Simulation summary

With r2SCAN meta-GGA, we obtain for molybdenum digermanide (space group Pnma) a crystallographic density Dx of 8.50 g/cm^3, an E_compound − E_competing phases of -75 meV per atom, a cohesive energy per atom of 4.61 eV/atom and a Fermi-level density of states of 0.10 per eV per atom. Experimentally, MoGe2 (β, MoSi2 type, I4/mmm) has a density of 8.91 g/cm³ (X-ray).